r²SCAN+rVV10 run on hydroxylated hexagonal La2O3(0001) surface at a coverage of 10.0 OH nm⁻², surface O atom (bonded to 3 La, and to Si of the adsorbate; 0.1 Å below the adsorbate-free surface's top heavy atom) beside reacted SiMe3Cl (split into C3H9Si (on O) and Cl (on La)), surface concentration Γ = 0.83 nm⁻² (remark: one of several forms of this termination; the surface is metastable, as it has a lower form; other products may be lower) finished: shortest O–La bond length = 2.51 Å, O-La bond length (max) = 2.83 Å, length of the O-Si bond to the adsorbed species = 1.63 Å